DFT results

## NbSe2Cl2 (P-1), 2D slab, 1-layer slab
HSE06+D3 results
electron affinity χ: 3.75 eV

## inverse trirutile Cr2WO6 (P42/mnm), (100) surface, 6.8 Å film
HSE06 results
remark: not the ground state
electron affinity χ: 5.38 eV

## MgBi2F12 (P-1), sheet, 2 layers
HSE06+D3 results
electron affinity χ: 7.43 eV

## YZnPS (R-3m), sheet, 1 layer
LDA results
electron affinity χ: 5.35 eV

## vacancy-ordered double perovskite cesium hexabromotellurate (Fm-3m), (111) surface, film 12.6 angstroms in thickness
PBEsol results
electron affinity χ: 3.90 eV

## Sn2PbS3 (P-3m1), (11-20) surface, film 4.1 angstroms in thickness
sX-LDA results
electron affinity χ: 3.48 eV

## MgCd2ZnSe4 (P3m1), (11-20) surface, 8.4 Å film
HSE06 results
electron affinity χ: 3.72 eV

## Mn2PbCl6 (P-31m), (11-20) surface, film 9.7 angstroms in thickness
PBEsol results
electron affinity χ: 4.30 eV

## InAuTe2, 2D slab
r2SCAN+D3(BJ) results
electron affinity χ: 3.85 eV

## IrNaS2 (P-3m1), (10-10) surface, film 15.7 angstroms in thickness
r2SCAN results
electron affinity χ: 4.18 eV

## ZrTiI4 (Cm), sheet, 1 layer
HSE06+D3 results
electron affinity χ: 3.86 eV

## CdCa2O3 (P-3m1), (10-10) surface, film 8.8 angstroms in thickness
PBEsol results
electron affinity χ: 2.61 eV

## SnGe4C (I-4m2), (100) surface, slab thickness 3.8 Å, H-passivated
HISS results
remark: doubtful: this k-mesh is coarse for a metal
electron affinity χ: 3.52 eV

## Ir2S3 (iridium sesquisulfide) (Pbcn), (010) surface, film 12.0 angstroms in thickness
PBEsol results
electron affinity χ: 5.28 eV

## InRbP (C2/m), (010) surface, film 4.2 angstroms in thickness
optB88-vdW results
electron affinity χ: 1.82 eV

## Ca2MgS3 (Immm), (010) surface, 13.8 Å film
WC results
electron affinity χ: 2.13 eV

## AgYS2 (C2/m), (001) surface, film 12.2 angstroms in thickness
HSE06 results
electron affinity χ: 4.10 eV

## Li2KAs (R-3m), (11-20) surface, film 11.0 angstroms in thickness
r2SCAN results
electron affinity χ: 2.90 eV

## Zr2SSe3, 2D slab
SOGGA results
electron affinity χ: 5.15 eV

## Y6NiBr10 (P-1), (001) surface, 8.3 Å film
r2SCAN results
electron affinity χ: 3.21 eV

## HgCd2S2Se (Cmc21), (100) surface, film 18.9 angstroms in thickness
PBEsol results
electron affinity χ: 4.83 eV

## Sn2SrCs2Se4 (C2/m), (010) surface, film 6.3 angstroms in thickness
HSE06 results
remark: doubtful: the cells may differ in a second way, such as a distortion that only some of them made, so their differences needn't come from the stated change
electron affinity χ: 2.43 eV

## MgY2GeO6 (R-3), (11-20) surface, 10.8 Å film
r2SCAN+rVV10 results
electron affinity χ: 2.65 eV

## CuMgP (P63mc), (11-20) surface, film 5.9 angstroms in thickness
HSE06 results
remark: doubtful: the cells may differ in a second way, such as a distortion that only some of them made, so their differences needn't come from the stated change
electron affinity χ: 3.20 eV